At the ωB97M-V//ωB97X-D3(BJ) level, the gas-phase reaction e + WO → O⁺ + W + 2e (remark: not checked against measurements; includes a large, rough spin-orbit shift; a ground state's spin is unsure) shows a thermochemical threshold energy at 0 K of 21.10 eV. According to LC-ωPBE-D3(BJ)/SMD//B3LYP-D4, Si-O hydrolysis aided by H2NCH2CH2NH2 (aqueous, SiO2 modeled as the cluster SiF3-OSi(OH)3) (3 added explicit waters, c(etchant) = 1 mol/L, along the associative path) (remark: this method missed its lab check) has a Gibbs energy barrier at 25 °C (largest rise from the reactants or any minimum reached first) of 41.1 kJ/mol and a log10 of the Eyring rate per bond in s⁻¹ (25 °C, 1 mol/L of etchant) of 5.6. At the r²SCAN with spin–orbit coupling level, Hf3Ni7 (P-1, No. 2) (r2SCAN-relaxed structure, a < b < c) shows a mean Fermi velocity of 2.02 ×10⁵ m/s. According to r²SCAN+rVV10, t-Hf0.5Zr0.5O2:Sr (P42/nmc) with 3.12% Sr on the cation sublattice and 1.56% charge-compensating V_O on the O sublattice (in-plane cell vectors of the polar phase's (001) plane scaled by 0% biaxial strain, own orientation of lowest energy, one special quasi-random Zr16Hf15SrO63 cell) (remark: not checked against measurements; the tetragonal cell is distorted, and is tetragonal only on average) has a shortest edge of the pseudocubic cell of 5.046 Å, a middle edge of the pseudocubic cell of 5.097 Å and a longest edge of the pseudocubic cell of 5.262 Å. At the HISS level, defect-free O site near the all-amorphous interface of HfO2 on In2O3 (3.7 Å into the amorphous In2O3 from interface 1, total charge +1, reaction: O-H → H on another O, sought towards the channel's middle) (remark: one path at one site in one model; not checked against measurements) shows a forward barrier of 0.19 eV, a reverse barrier of 0.64 eV and a reaction energy (final less initial state) of -0.45 eV. According to hybrid DFT (HSE06), the O-site Cl dopant in amorphous InGaZnO (In/Ga/Zn = 4/2/3) (site: O, original bond lengths: O–Ga 1.89 and 1.92 Å, O–In 2.29 and 2.30 Å) (remark: a learned potential made the glass; not checked against measurements; one site in one model) has a reaction energy of filling the O vacancy (negative if favourable) (from ½Cl2, charge 0 when empty and +1 when filled, Fermi level at the conduction band minimum) of -1.64 eV and a reaction energy of filling the O vacancy (negative if favourable) (from ½Cl2, charge +2 when empty and +1 when filled, Fermi level at the conduction band minimum) of -0.72 eV. According to r²SCAN+rVV10, a free-standing (101) film of 8 cation layers cut from polar orthorhombic (Pca21) HfO2 (polar axis c, at -3% biaxial strain, with 1 × (OH⁻ added on the positive face and H⁺ added on the negative face) per 34 Å² cell) (remark: not checked against measurements; sensitive to the arrangement of H; the k-mesh can miss a band edge) has an ionisation energy (polarization's positive face) of 6.12 eV, an ionisation energy (polarization's negative face) of 6.04 eV, an electron affinity (polarization's positive face) of 1.85 eV, an electron affinity (polarization's negative face) of 1.77 eV and a calculated band gap (counting any surface states) of 4.27 eV. At the r²SCAN ΔSCF on r²SCAN+rVV10 geometries level, a Ga atom (in C6H19GaHfN3O2; bonded to 2 O, and to 2 O of the surface) of the adsorbed product of the step Ga-O-H* + Hf(NMe2)4 → Ga-O-Hf(NMe2)3* + HNMe2 (earlier: GaMe3 binds at O-H and loses Me as CH4, then H2O replaces the grafted group's Me with OH, releasing CH4 (twice)) on low-cristobalite SiO2 (101) facet terminated by single silanols at 4.9/nm² (0.61 nm⁻² coverage) (remark: not checked against measurements; the product may have lower forms) shows a core-level Ga 2p3/2 binding-energy shift (relative to Ga bonded to 3 C in gaseous GaMe3) of 0.57 eV, an initial-state part of the Ga 2p3/2 shift (relative to Ga bonded to 3 C in gaseous GaMe3) of 0.72 eV and a final-state (screening) part of the Ga 2p3/2 shift (relative to Ga bonded to 3 C in gaseous GaMe3) of -0.15 eV. According to HSE06 on r²SCAN geometries, an O atom (bonded to 2 In and 1 Ga; 3.96 Å from the defect) at an O vacancy (charge +2; the missing O was bonded to 1 In, 1 Ga and 1 Zn; nearest metals Zn at 2.2 Å, Ga at 3.0 Å, Zn at 3.4 Å, In at 3.4 Å and Zn at 3.4 Å) in low-density non-crystalline InGaZnO4 (mass density 5.24 g/cm³) (remark: such values missed their lab check; a learned potential made the glass; the structure isn't a minimum in HSE06; includes a lasting rearrangement of the glass) has a quadrupole coupling C_Q of ¹⁷O of 5.48 MHz. According to r²SCAN+rVV10, a vacuum-separated ZrO2 (111) slab containing 4 cation planes and constructed from the non-centrosymmetric orthorhombic structure (space group Pca2_1) (polar axis [001], positive face: F⁻ added, negative face: O → F, 1 each per 46 Å²) (remark: not checked against measurements) has a mean bond length in cation layer 1 (counted from the polarization's positive face) of 2.130 Å, a mean bond length in cation layer 2 (counted from the polarization's positive face) of 2.147 Å, a mean bond length in cation layer 3 (counted from the polarization's positive face) of 2.147 Å and a mean bond length in cation layer 4 (counted from the polarization's positive face) of 2.120 Å. According to DFT (r2SCAN), the Σ33 (118)[1-10] symmetric tilt grain boundary in bcc Ta (remark: this method missed its lab check) has a grain boundary energy of 1.241 J/m² and an excess volume per area of 0.07 Å. At the DFT (r2SCAN) level, Cu at the Σ17 (530)[001] STGB in bcc Mo (most stable interstitial site, solute coverage of 1 atom per 0.87 nm²) (remark: this method missed its lab check) shows a segregation energy from a substitutional site in bulk Mo (negative if bound) of -0.29 eV. At the CCSD(T)//PBE0-D3(BJ) level, the gas-phase reaction MoCpH(CO)3 + NH3 → MoH(NH2)(CO)3 + CpH (remark: not checked against measurements; the saddle lies below the separated products; the barrier from the reactants' complex may be much higher) shows an activation enthalpy at 298 K (one step, from separated reactants) of 208.1 kJ/mol. At the ωB97X-D3(BJ) level, gaseous Ti(NH2)3(NMe2) (name: triamido(dimethylamido)titanium) shows a Hirshfeld charge on the Ti atom of 0.55 e, a least positive Hirshfeld charge on one amido ligand of -0.17 e, a most positive Hirshfeld charge on one amido ligand of -0.15 e and a Hirshfeld charge on the dimethylamido ligand of -0.07 e. At the PBEsol + Boltzmann transport with a constant mean free path level, Ta2PdSe6 (C2/m) (r2SCAN structure, axes b < c < a) (remark: the same calculation in r2SCAN missed its lab check; without dispersion, so weakly bound layers or chains may lie too far apart; the mean Hall coefficient's sign depends on the scattering that is assumed; so anisotropic that a polycrystal's value can lie far from the mean; numerically unsure, as it hardly conducts in one direction) shows an ordinary weak-field Hall coefficient at 295 K (negative if electron-like) (averaged over directions) of -0.765 ×10⁻¹⁰ m³/C. At the r²SCAN+rVV10 level, monoclinic (P21/c) ZrO2 with Zn on 3.12% of the cation sites and Mo on 3.12% of the cation sites (stress-free, one quasi-random Zr30ZnMoO64 cell) shows a mean Born effective charge of Zn of 2.66 e, a mean Born effective charge of Zr of 5.33 e, a mean Born effective charge of Mo of 6.42 e and a mean Born effective charge of O of -2.64 e. According to r²SCAN+rVV10, Sr-doped monoclinic Hf0.75Zr0.25O2 (P21/c) with Sr on 6.25% of cation sites and charge-compensating vacancies on 3.12% of O sites (cell and ions relaxed to zero stress, single Hf23Zr7Sr2O62 SQS cell) (remark: not checked against measurements) has a mean optical permittivity of 4.56. At the LAK on r²SCAN geometries level, a Ga atom (bonded to 6 O; 3.81 Å from the defect) at interstitial H (charge -1; as H on metal; nearest metals Ga at 1.7 Å, Zn at 1.8 Å, Zn at 2.7 Å, Ga at 3.0 Å and Ga at 3.1 Å) in non-crystalline In–Ga–Zn oxide with [In]:[Ga]:[Zn] = 2:2:1 (remark: such values missed their lab check; a learned potential made the glass; usually not the lowest form at this charge) shows a quadrupole coupling C_Q of ⁷¹Ga of -5.9 MHz. According to r²SCAN+rVV10, a free-standing (11-20) film of 10 cation layers cut from wurtzite (P63mc) ZnO (with 3 HF taken up on each face per 29 Å² cell) (remark: not checked against measurements; sensitive to the arrangement of H) has a magnitude of the difference between its faces' vacuum levels of 0.00 eV and a change in ionisation energy from the bare film (from the bulk band edge, mean of both faces) of 0.56 eV. According to PBEsol on rescaled r²SCAN geometries (VASP), N_P at the ISF on the (111) plane in AlP (F-43m, No. 216) (in the q = 0 charge state) (remark: not checked against measurements) has a segregation energy (on the site nearest the fault plane, negative if bound) of -0.007 eV and a segregation energy (on the lowest site near the fault, negative if bound) of -0.020 eV. According to TASK, Mg2Rh (I4/mmm, No. 139) (remark: not checked against measurements) has a Fermi surface area summed over both spins of 23.6 Å⁻², a mean Fermi velocity of 8.93 ×10⁵ m/s and a density of states at the Fermi level of 0.286 states/(eV atom). At the LAK on r²SCAN geometries level, an O atom (bonded to 2 In and 1 Zn; 3.09 Å from the defect) at interstitial H (charge +1; as a hydroxyl; nearest metals In at 2.4 Å, In at 2.7 Å, In at 2.8 Å, In at 2.9 Å and In at 3.3 Å) in amorphous In-Zn oxide (In:Zn = 2:1) (remark: such values missed their lab check; a learned potential made the glass) shows a quadrupole coupling C_Q of ¹⁷O of 4.88 MHz. At the LC-ωPBE-D3(BJ)/SMD//B3LYP-D4 level, the aqueous cleavage of the Si-O bond of Si(OH)2F-OH by HF with H3O⁺ (3 further explicit waters, etchant at 1 mol/L, its parts already together, associative path) (remark: this method missed its lab check) shows a Gibbs energy of the reactant complex relative to the separated reactants (25 °C) of 22.3 kJ/mol, a Gibbs energy of the first transition state relative to the separated reactants (Si-F forms and H transfer, 25 °C) of 51.4 kJ/mol, a Gibbs energy of the first intermediate relative to the separated reactants (adduct, 25 °C) of 34.4 kJ/mol, a Gibbs energy of the second intermediate relative to the separated reactants (adduct, 25 °C) of 16.5 kJ/mol, a Gibbs energy of the third transition state relative to the separated reactants (Si-O breaks, 25 °C) of 31.1 kJ/mol and a Gibbs energy of the product complex relative to the separated reactants (25 °C) of 8.8 kJ/mol. According to r²SCAN+rVV10, the reaction Ru(C5H5)* + H2 → RuH(C5H5)* + H* (with that H on an atom that held the fragment) on amorphous Si3N4 with 4.3 NH2 and 4.3 NH per nm², carrying the product of N-H* + RuCp2 → N-Ru(C5H5)* + CpH (1.16 nm² periodic slab model) (remark: not checked against measurements; its edge-sharing tetrahedra may be unusually reactive; one patch of a glass that a learned potential made; the slab has a lower form) has a transition-state energy (relative to the separated reactants) of 0.59 eV and a reaction energy (from the separated reactants to the adsorbed products) of -0.37 eV.